| crystal | space group | method | result |
|---|---|---|---|
| C2ClCoNa3O6 | Fd-3 | r2SCAN+U | electrons per atom (filled shells, Co 3d) 7.2; band centre from the valence band top (filled shells, Co 3d) -2.51 eV; electrons per atom (filled shells, C 2p) 1.4; band centre from the valence band top (filled shells, C 2p) -6.46 eV; electrons per atom (filled shells, O 2p) 4.9; band centre from the valence band top (filled shells, O 2p) -3.58 eV |
| Sr2In7 | P-3m1 | DFT (r2SCAN) | field gradient Vzz (Sr) 0.89 ×10²¹ V/m²; field gradient's asymmetry (Sr) 0.00; quadrupole coupling size (Sr) 6.56 MHz; highest NQR line (Sr) 1.09 MHz |